Computed values

At the r²SCAN+rVV10 level, rhombohedral MoTa3SeS7 (R3m) (remark: metallic, and in good metals electrons carry most of the heat) shows a bulk over shear modulus of 1.62, a longitudinal sound speed of 3.85 km/s, a transverse sound speed of 2.24 km/s, a mean sound speed of 2.49 km/s, a Debye temperature of 275 K and a minimum lattice thermal conductivity of 0.64 W/(m K).
According to r²SCAN, chalcopyrite BeGeAs2 has an electron mass (in the ab plane) of 0.31 m_e and an electron mass (along c) of 0.61 m_e.
At the HSE06 level, C11H12Cl2N2OS (P-1) shows a theoretical band gap of 4.1 eV.
At the r²SCAN+rVV10 level, triclinic ScNH3Cl3 (P-1) shows a mean Bader charge (Sc) of 2.03 e, a mean Bader charge (N) of -1.24 e, a mean Bader charge (H) of 0.44 e and a mean Bader charge (Cl) of -0.70 e.
At the r²SCAN level, monoclinic In6Ag3Sr (P2_1/m) shows a volume of 24 Å³ per atom.
At the r²SCAN+rVV10 level, C26H30Co2N16O6 (P-1) shows an electron mass (at 14° from b) of 6.5 m_e and an electron mass (at 2° from a) of 29 m_e.
At the r²SCAN level, Sr2YAgS4 (P2/m) shows a field gradient Vzz (Ag) of 3.58 ×10²¹ V/m², a field gradient's asymmetry (Ag) of 0.01, a field gradient Vzz (Y) of -3.86 ×10²¹ V/m² and a field gradient's asymmetry (Y) of 0.61.
At the r²SCAN+rVV10 level, orthorhombic CdHgTe2 (Pnma) shows a volume of 40 Å³ per atom.
At the r²SCAN level, K4B10O15(OH)4 (C2/c) shows an energy above hull of 0.0 meV/atom, a cohesive energy of 5.82 eV/atom and a density of 2.34 g/cm³.
At the r²SCAN with spin–orbit coupling level, CrGa2 (P4/mmm) shows a magnetic anisotropy constant of -0.36 MJ/m³ and a magnetic anisotropy energy of -0.12 meV per magnetic atom.
At the r²SCAN+rVV10 level, monoclinic (C3H5ON2)(NO3) (Cc) shows an electrons per atom (filled shells, N 2p) of 2.8 and a band centre from the valence band top (filled shells, N 2p) of -6.76 eV.
At the r²SCAN+rVV10 level, monoclinic NpYK2Te4 (P2/m) shows a distance to the next valence band of its spin of 0.00 eV.
According to r²SCAN, orthorhombic Bi2ClF5 (Immm) has a theoretical least direct gap with spin-orbit coupling of 3.46 eV.
According to r²SCAN+rVV10, triclinic C14H13N3O7Zn (P-1) has an energy above hull of 296 meV/atom, a cohesive energy of 4.93 eV/atom and a density of 1.82 g/cm³.
According to r²SCAN+U, tetragonal Ce2Ba3O5F2 (I4/mmm) has an electron density of states mass of 1.1 m_e, an effective density of conduction states at 300 K of 2.8e+19 per cm³, a distance to the next conduction band of its spin of 0.04 eV, a hole density of states mass of 35 m_e, an effective density of valence states at 300 K of 5.1e+21 per cm³ and a distance to the next valence band of its spin of 0.00 eV.
At the r²SCAN with spin–orbit coupling level, monoclinic TiTl2Te3O12 (C2) shows a r2SCAN gap with the coupling of 2.43 eV.